DFT results

InPd, thin (001)-oriented layer, ~10 Å thick, outermost In replaced by Sn; GGA-PBEsol (remark: doubtful); mean density of states in a window of roughly ±0.2 eV centred on EF: 0.362 states/eV per atom